compound; symmetry; system; functional; remark; binding energy to the dislocation (positive if they attract, Fermi level 0.77 eV above the valence band) [eV]; binding energy to the dislocation (positive if they attract, Fermi level 2.23 eV above the valence band) [eV]
SiC; F-43m; Ga on Si's site at the Si core of the 30° Shockley partial, Burgers vector 1/6⟨112⟩, line along ⟨110⟩, glide plane (111), core structure: glide set, with its core atoms paired along the line, one defect per 12.3 Å of line; HSE06 on r2SCAN geometries; the same calculation in r2SCAN missed its lab check in Si; 1.91; 0.44